SnGeSi6O16 in C2/m by LDA (remark: doubtful: it includes the strain energy of another functional's geometry) → ΔEf -2.8 eV atom⁻¹
orthorhombic Ag3Sn, (100) face, 9.5 Å film by WC → calculated electronic band gap 0.0 eV; vs observed: bulk Ag3Sn (Pmmn): band gap = 0 eV (a metal, no gap)
AlGaInN3 in P3m1, neutral Ga-site vacancy (site 2 of 2), 36-atom cell, from the pure elements by PBEsol → energy of formation 7.6 eV
Cd3S2Se in P3m1, (11-20) face, 6.4 Å film by PBE → CBM depth below vacuum 4.2 eV
MoW3S4Se4, sheet by HSE06@PBE (remark: doubtful) → IP 6.0 eV
K2Sn2O3 in I213, Bi substituting for Sn, 1 in 8 by PBEsol (remark: doubtful) → total spin moment per cell 0.913 μ_B, maximum site-projected spin moment 0.170 μ_B
Ga4Al2As3P3 in P1 by GFN1-xTB (tight binding) → bulk modulus 62 GPa
GaAlO3 in R3c, (11-20) surface, 4.9 Å film by PBE → mean nearest-neighbor separation 1.846 angstrom, film thickness (nucleus to nucleus) 4.318 angstrom, shortest interatomic contact 1.770 angstrom